Simulation summary

Within r²SCAN, a Zn atom (bonded to 3 O and 1 H; to 4 O without the defect; 1.73 Å from the defect) at an O vacancy holding two H (charge 0; as two H on metals; the missing O was bonded to 1 Ga and 2 Zn; nearest metals Zn at 1.8 Å, Zn at 1.9 Å, Ga at 2.4 Å, Zn at 3.3 Å and Ga at 3.3 Å) in non-crystalline In–Ga–Zn oxide with [In]:[Ga]:[Zn] = 1:1:4 (remark: not checked against measurements; a learned potential made the glass; with the core hole its sign may differ) is found to have an initial-state chemical shift of the Zn 1s binding energy from its mean in the defect-free film of 1.06 eV and an initial-state Zn 1s core-level shift (CLS) from the same atom's binding energy in the pristine structure of 0.85 eV.